We ran r2SCAN+D4 on AgMo6Te6 (C2/m) and found that its D_calc is 7.31 g/cm^3, its decomposition energy (negative if stable) is -12 meV atom⁻¹ and its N(E_F) is 0.28 per eV per atom.
When CsNa2Lu7O12 (C2/m) is calculated with r²SCAN, the D_calc is 7.22 g/cm^3, the decomposition energy (negative if stable) is 54 meV atom⁻¹ and the cohesive energy E_c is 6.39 eV per atom.
We ran r²SCAN on a CrW2N3(112) slab (Cmcm) and found that its γ_surf is 2.23 J m-2.
When the (111) surface of MgNiIn (F-43m) (no spin) is calculated with r²SCAN, the γ_surf is 0.95 J m-2.
We ran optB86b-vdW on Ge4SiSb3 (R3m) and found that its V/N is 27.4 Å³/atom.
When Sn2Ta2O7 (P4_12_12) is calculated with r²SCAN, the E_form is -2.39 eV per atom.
When K8OsTa7O23N (P4mm) is calculated with r²SCAN, the B_0 is 180 GPa.
When a LuPt5Si(113) slab (P4/mmm) is calculated with r²SCAN, the WF is 5.03 eV.